DFT results

ωB97X-D3(BJ) predicts that gaseous InBr3(CO) (name: tribromo(carbonyl)indium) has a zero-point energy of 0.246 eV, a lowest vibrational frequency in the harmonic approximation of 34 cm^-1 and a max. harmonic vib. freq. of 2303 cm^-1.

ωB97X-D3(BJ) gives gaseous LaHCl2⁻ (doublet, anion of: dichlorohydridolanthanum) a zero-point energy of 0.147 eV.